Computed values

Compound, Space group, Case, Theory, Result
GaVO4 (gallium vanadate), #63, cell parameters taken from AlVO4, TASK, theoretical minimum direct band gap 3.936 eV
BaClBr, P4/nmm, -, PET-MAD-S 1.6 (machine-learned potential), "lattice thermal conductivity at room temperature, averaged over x, y and z 1.864 W m⁻¹ K⁻¹; lattice thermal conductivity κ_⊥ (normal to c) at room temperature 1.972 W m⁻¹ K⁻¹; lattice contribution to the c-axis thermal conductivity at room temperature 1.646 W m⁻¹ K⁻¹; average lattice thermal conductivity of the isotopically pure crystal at room temperature 1.871 W m⁻¹ K⁻¹"